Calculated properties

- BaAu₂Te₂ in Fmmm: r²SCAN+rVV10 volume 30.9 A^3/atom
- LiCu₃ in P6₃/mmc: r2SCAN volume 11.6 A^3/atom
- Cd₇InP₁₆ in P1: r²SCANh volume 23.4 A^3/atom
- GdAg₈Hg₁₅BeB₇Se₃₂ in P-4: r²SCAN+rVV10 volume 23.9 A^3/atom